DFT results

GaN, Ga vacancy neighboring Mn at the Ga position, charge -2, spin 3/2, about Cs symmetry, nucleus: Mn with 4 N at 1.72 to 1.99 Å, part of the defect and with the most spin by HSE (remark: transition-metal guests' couplings missed their lab check; may be spin-contaminated; the orbital term is left out, and may be large) -> isotropic ⁵⁵Mn hyperfine coupling a -102 MHz, axial ⁵⁵Mn hyperfine coupling b (A∥ = a + 2b) -53.1 MHz